Calculated properties

Within r2SCAN+rVV10, perovskite-type NaTaO$_{3}$ ((001) epilayer with +1% biaxial strain, sp. gr. P21/m) (remark: not checked against measurements) is found to have an average Na–ligand bond length of 2.560 Å, a minimum Na bond distance d$_{min}$ of 2.387 Å, an effective co-ordination number of sodium of 8.1, a maximum displacement d$_{max}$ of Na from its ideal site of 0.14 Å, an average Ta–ligand bond length of 1.984 Å and a minimum Ta bond distance d$_{min}$ of 1.975 Å.